Calculations on an O atom (bonded to 2 H, and to Al of the surface; donating an H bond to F) of intact adsorbed H2O on amorphous Al2O3 with 7.2 F per nm² (coverage 0.90 per nm²) with r²SCAN on r²SCAN+rVV10 geometries (remark: one small patch, and a learned potential made the glass; the surface is metastable, as it has a lower form; a bond of the surface opens) yield a Bader charge of O (ground state) of -1.33 e, a Bader charge of O (with the core hole, counting its charge) of -1.04 e and an adsorbate's gain of Bader electrons with the core hole (which overstates the charge transfer) of 0.13. With r²SCAN on r²SCAN+rVV10 geometries, we obtain for an O atom (bonded to C and Hf; one of 2 alike) of intact adsorbed Hf(OMe)4 on dried amorphous SiO2, with strained, exposed Si and 1.4 free OH per nm² (coverage 0.69 per nm²) (remark: one small patch, and a learned potential made the glass; the surface is metastable, as it has a lower form; at best metastable, as a reacted form is lower) a Bader charge of O (ground state) of -1.20 e, a Bader charge of O (with the core hole, counting its charge) of -0.69 e, an adsorbate's gain of Bader electrons with the core hole (which overstates the charge transfer) of 0.12 and a range of the initial-state O 1s shifts over the like atoms (highest less lowest) of 0.13 eV. Calculations on a surface O atom (bonded to 2 Hf, and to Ru of the adsorbate; 0.7 Å below the adsorbate-free surface's top heavy atom) beside the adsorbed product of the step O-H* + Ru(EtCp)2 → O-Ru(EtCp)* + EtCpH on hydroxylated monoclinic HfO2(-111), with 2.3 terminal OH and 2.3 bridging OH per nm² (coverage 0.76 per nm²) with r²SCAN on r²SCAN+rVV10 geometries (remark: the product may have lower forms) yield a Bader charge of O (ground state) of -1.21 e and a Bader charge of O (with the core hole, counting its charge) of -0.76 e.